DFT results

| formula | system | functional | remark | result |
|---|---|---|---|---|
| Mo(110)-(2×1) with 0.5 ML of O in threefold hollow sites | O atom (bonded to Mo, and to 2 Mo of the surface) of intact adsorbed MoO2Cl2, coverage 0.89 per nm² | r2SCAN ΔSCF on r2SCAN+rVV10 geometries | its lab check passed, but had no case like this; partly dissociated, with a bond stretched by over 18% | O 1s binding energy (referenced to the Fermi level, calibrated to one measured line) 530.67 eV |
| isolated W atom on free-standing Stone-Wales-defected graphene | - | RPBE on r2SCAN+rVV10 geometries | not checked against measurements | energy barrier for passing through the monolayer from the landing site 3.06 eV |
| an extra Ga atom in amorphous silicon oxycarbide with 9% C and no H | Fermi level at mid-gap | DD-PBE0 on r2SCAN geometries | not checked against measurements; the glass is a bond-switching model | q of the most stable charge state 1 e |
| surface-mediated loss of the CH3NC(CH3)NCH2 ligand, Rh(CH3NC(CH3)NCH2)* → Rh* + CH3NC(CH3)NCH2*, on Al/Rh-terminated RhAl(110) | - | RPBE//rev-vdW-DF2 | this method puts whole depositions too far uphill | reaction energy at infinite separation of the adsorbed species 0.00 eV |